Computed values

At the DFT (r2SCAN) level, Ca2Fe2O7 [Fd-3m] shows a maximum local moment m<sub>max</sub> of 2.38 μ_B, a volume magnetization μ<sub>0M</sub> of 0.58 T, a Fermi-level spin polarization magnitude of 26 % and a min(E<sub>non</sub>-FM) − E<sub>FM</sub> of 7 meV per magnetic atom.
At the DFT (r2SCAN) level, Rb<sub>3</sub>Na<sub>2</sub>SiP<sub>3</sub> [Cmce] shows an ε<sub>∞</sub> (r2SCAN) of 5.37.
According to r2SCAN+rVV10, Bi<sub>2</sub>GeS<sub>5</sub> [Pbca] has a total magnetic moment per atom of 0.00 μB per atom.
According to DFT (r2SCAN), CuGaSi<sub>2</sub> [Imm2] has a D<sub>calc</sub> of 4.41 g cm⁻³, an energy above the convex hull of competing phases of 195 meV per atom, an E<sub>coh</sub> per atom of 3.88 eV/atom and a density of states at the Fermi energy of 0.14 per eV per atom.